DFT results

Nb6CN2 (P-31m), (10-10) face, 9.2 Å thick film
functional: r2SCAN+SOC
work function: 3.54 eV

Ge3Se2Te (P2_1/m), (010) face, 8.1 Å thick film
functional: DFT (LDA)
remark: doubtful: it includes the strain energy of another functional's geometry
surface energy: 0.37 J/m2

Sr2TeH2 (I4/mmm), (100) face, 6.2 Å thick film
functional: mBEEF
calculated band gap: 0.00 eV

MnS2 (P-3m1), sheet, 2 layers
functional: rVV10
density of states within about 0.2 eV of the Fermi level: 0.296 states/eV per atom
spin polarisation near the Fermi level: -14.99 %
largest spin moment on one atom: 2.855 μB
magnetocrystalline anisotropy (positive for an easy axis): -0.011 meV/atom
magnetocrystalline anisotropy per area of the film (positive for an easy axis): -0.110 mJ/m²
orbital moment of the most magnetic element: 0.001 μB

TaAlSi (P3212), (0001) surface, 6.7 Å film
functional: DFT-PBEsol
density of states within about 0.2 eV of the Fermi level: 0.697 states/eV per atom

In2Al4As3Sb3 (P3m1), Bi atom occupying a Sb lattice site (Bi_Sb) (site 3 of 3), 1 in every 12 substituted
functional: DFT-r2SCAN
substitution energy: 0.61 eV

SnAs, P substituting for As in a sheet, 1 in 18
functional: DFT-HSE06
calculated widest gap near the Fermi level: 1.849 eV
calculated gap between filled and empty levels: 1.849 eV

Nb4WC2N3 (P-6m2), Mo atom occupying a W lattice site (Mo_W), 1 in every 4 substituted
functional: SCAN+rVV10
remark: doubtful: it includes the strain energy of another functional's geometry
substitution energy: -0.27 eV

LaCuRhGe2 (I-4m2), (100) face, 8.4 Å thick film
functional: HSE03
calculated band gap: 0.00 eV

ordered Sn0.25Ge0.75 (I-42d), In atom occupying a Sn lattice site (In_Sn), 1 in every 8 substituted
functional: DFT-PBEsol
density of states within about 0.4 eV of the Fermi level: 0.138 states/eV per atom

MoSSe (Pmmn), sheet, 2 layers
functional: HSE06+D3
calculated smallest direct gap: 2.019 eV

K2BaTa3O9 (P-3m1), Nb atom occupying a Ta lattice site (Nb_Ta) (site 2 of 2), 1 in every 6 substituted
functional: DFT-r2SCAN
lattice constant a: 5.695 Å
lattice constant c: 6.984 Å
mean distance from the doped site to its 6 nearest neighbours: 2.036 Å
change in volume per atom: 0.207 %

Ru5PdGa6 (Immm), (001) surface, 6.4 Å film
functional: r2SCAN+rVV10+SOC
remark: doubtful: it includes the strain energy of another functional's geometry
surface energy: 2.18 J/m2

La6In2Au10Ag3Ga9 (C2), pair arrangement: intermediate
functional: DFT-HSE06
remark: doubtful: it includes the strain energy of another functional's geometry
interaction energy of the pair (negative for attraction): 0.178 eV

ZrCu6Ga6 (C2/m)
functional: DFT-r2SCAN
density of states within about 0.4 eV of the Fermi level: 0.246 states/eV per atom

Zr6CoAs2 (P31m), neutral As vacancy, 27-atom cell, from the pure elements
functional: SevenNet-l3i5 (machine-learned potential)
formation energy: 3.53 eV

Ag8In3 (C2/m), (110) face, 11.2 Å thick film
functional: PET-MAD-S 1.6 (machine-learned potential)
surface energy: 0.91 J/m2

Mo2CoNi2Si4 (P-3m1), (10-10) surface, 13.0 Å film
functional: DFT-r2SCAN
calculated band gap: 0.00 eV

V2RhC (P6_3/mmc), (11-20) face, 4.2 Å thick film
functional: DFT-r2SCAN
work function: 4.11 eV

CdZn2Te3 (Cmc2_1)
functional: DFT-PBEsol
volume: 29.8 Å³/atom

YClBr2 (C2/m)
functional: rev-vdW-DF2
formation energy: -2.27 eV/atom

cubic perovskite KTaO3, Ra atom occupying a K lattice site (Ra_K), 1 in every 8 substituted
functional: DFT-r2SCAN
lattice constant a: 4.010 Å
mean distance from the doped site to its 12 nearest neighbours: 2.840 Å
change in volume per atom: 1.527 %

Ta4Al5 (I4/mmm), neutral Ta-site vacancy (V_Ta), tantalum-rich, 27 atoms/cell
functional: r2SCAN+SOC
remark: doubtful: it includes the strain energy of another functional's geometry
formation energy: 2.31 eV

ordered W0.25Mo0.75Ru3 (P-6m2), neutral Mo-on-Ru antisite defect (Mo_Ru) (next to 3 Mo, 8 Ru and 1 W), 48-atom host supercell
functional: DFT-r2SCAN
density of states within about 0.4 eV of the Fermi level: 0.941 states/eV per atom

rock-salt ScN (Fm-3m)
functional: AM05
density of states within about 0.4 eV of the Fermi level: 0.043 states/eV per atom

Mg4La2IrRh (Amm2), Ca substituting for Mg (next to 2 Ir, 5 La, 4 Mg and 1 Rh), 1 in 12
functional: vdW-DF-C09
remark: doubtful: it includes the strain energy of another functional's geometry
substitution energy: 0.32 eV

Hf3ZrIn3 (P6_3/m), (0001) face, 10.0 Å thick film
functional: DFT-HSE06
calculated band gap: 0.00 eV

θ-Al2O3 (C2/m), Er atom occupying an Al lattice site (Er_Al) (4-fold site), 1 in every 24 substituted
functional: MS1
remark: doubtful: it includes the strain energy of another functional's geometry
substitution energy: 0.82 eV

TaW3S4Se4 (Cm), Sb atom occupying a Se lattice site (Sb_Se) (site 4 of 4), 1 in every 8 substituted
functional: HISS
density of states within about 0.4 eV of the Fermi level: 0.153 states/eV per atom

epsilon-TiO, Nb atom occupying a Ti lattice site (Nb_Ti) (3-fold site), 1 in every 18 substituted
functional: DFT-PBEsol
substitution energy: 1.76 eV

La2Mn2CGe2 (C2/m), neutral Mn-on-Ge antisite defect (Mn_Ge), 28-atom cell, μi = μi(pure element)
functional: PET-OMat-S (machine-learned potential)
formation energy: 2.19 eV

Ca2Ag3Ga4Al (P-4m2), neutral Ag vacancy (8-fold site), 30-atom cell
functional: DFT-HSE06
density of states within about 0.4 eV of the Fermi level: 0.382 states/eV per atom